Calculations on a neutral Se-on-S antisite (SeS) (site 2 of 3) in MoTiS3Se (P3m1, #156) (24-atom cell) with PBE+D3(BJ) (remark: doubtful) yield a density of states within about 0.4 eV of the Fermi level of 0.324 states/eV per atom.
With PW91, we obtain for a neutral Sr vacancy in Sr2RuNbO6 (I4/m) (30-atom cell) a density of states within about 0.4 eV of the Fermi level of 0.299 states/eV per atom, a spin polarisation near the Fermi level of -58.26 %, a net spin moment of the cell of 4.999 μB and a largest spin moment on one atom of 1.183 μB.
With PBE, we obtain for NbZrN2 (P-6m2, #187) a density of states within about 0.4 eV of the Fermi level of 0.391 states/eV per atom.
Calculations on a neutral W vacancy in TaWC (P3m1) (27-atom cell) with PBE yield a density of states within about 0.4 eV of the Fermi level of 0.360 states/eV per atom.
Calculations on Nb4PbCaBa2O12 (I4/mmm, #139) with revTPSS yield a density of states within about 0.4 eV of the Fermi level of 0.260 states/eV per atom.
Calculations on TaSiC2 (P3m1, #156) with PW91 yield a density of states within about 0.4 eV of the Fermi level of 0.334 states/eV per atom.
Calculations on a neutral C vacancy (VC) (next to 3 Hf and 3 W) in W2Hf2C3 (R-3m, #166) (28-atom cell) with PBE yield a density of states within about 0.4 eV of the Fermi level of 0.511 states/eV per atom.
Calculations on ReMo2S6 (Cm, #8) with LDA (remark: doubtful) yield a density of states within about 0.4 eV of the Fermi level of 0.410 states/eV per atom.
Calculations on La2Pt4Ga3Al3 (P6/mmm) with PBE yield a density of states within about 0.4 eV of the Fermi level of 0.397 states/eV per atom.
Calculations on a neutral Cu vacancy (VCu) in Al6Cu2Ru (P-3m1, #164) (36-atom cell) with SCAN yield a density of states within about 0.4 eV of the Fermi level of 0.345 states/eV per atom.
Calculations on Al8PtCoRh4Ru2 (I4mm, #107) with PBEsol yield a density of states within about 0.4 eV of the Fermi level of 0.303 states/eV per atom, a spin polarisation near the Fermi level of -1.52 %, a largest spin moment on one atom of 0.456 μB and an energy of mixing from RuRh2CoAl4 and RuRh2PtAl4 in the P4mm structure of -1.616 meV/atom.
Calculations on a neutral Hf-on-Zr antisite in HfZr (P-6m2) (36-atom cell) with PBE yield a density of states within about 0.4 eV of the Fermi level of 1.009 states/eV per atom.